NdNiPdAl3 (space group P63/mmc) was studied in DFT-PBEsol, where its highest spin moment of any atom equals 3.013 Bohr magnetons.

cubic perovskite SrCrO<sub>3</sub> (space group Pm-3m, cubic) was studied in r2SCAN+rVV10, where its Debye temperature (elastic) equals 662.5 K.

In4As3P (space group P-43m) was studied in MACE-MPA-0 (machine-learned potential), where its Hill shear modulus equals 22.52 GPa, its Young's modulus (Voigt–Reuss–Hill average) equals 59.68 GPa, its elastic stiffness coefficient c<sub>11</sub> equals 74.26 GPa, its elastic stiffness coefficient c<sub>12</sub> equals 48.07 GPa, its elastic stiffness coefficient c<sub>44</sub> equals 32.38 GPa and its polycrystalline Poisson's ratio ν (Hill average) equals 0.325.

ordered W<sub>0.25</sub>Mo<sub>0.75</sub>Se<sub>0.5</sub>Te<sub>1.5</sub> (space group P-6m2, hexagonal) was studied in DFT-PBEsol (remark: doubtful: it includes the strain energy of another functional's geometry), where its E<sub>f</sub> equals -0.3 eV atom⁻¹.

TaMoC<sub>2</sub> (space group P4/mmm, tetragonal) was studied in DFT-PBEsol, where its softest optical mode frequency at q = 0 (negative if unstable) equals 144.8 cm⁻¹.

Within PET-MAD-S 1.6 (machine-learned potential), ordered Hf<sub>0.5</sub>Ti<sub>0.5</sub>O<sub>2</sub> (space group P2<sub>1</sub>/c, monoclinic) (+2% [100] uniaxial strain) is found to have an energy relative to the unstrained structure of 2.651 meV per atom and an axial stress under uniaxial loading (tensile positive) of 3.747 GPa.

NbWMo<sub>2</sub>Se<sub>8</sub> (space group P-6m2, hexagonal) was studied in rev-vdW-DF2, where its average volume per atom equals 21 Å^3/atom.

Within MACE-MPA-0 (machine-learned potential), ordered In<sub>0.5</sub>Ga<sub>0.5</sub>AlS<sub>3</sub> (space group Cm, monoclinic) is found to have an average volume per atom of 21 Å^3/atom.